DFT results

## 4H-SiC, defect pair of magnesium incorporated on the silicon sublattice and vanadium incorporated on the silicon sublattice, 4H polytype, charge state 0, point group Cs
PBEsol at r2SCAN's lattice results
mean Mg–C distance over 4 neighbors of the defect Mg atom in a 96-site cell with one k-point: 2.100 Å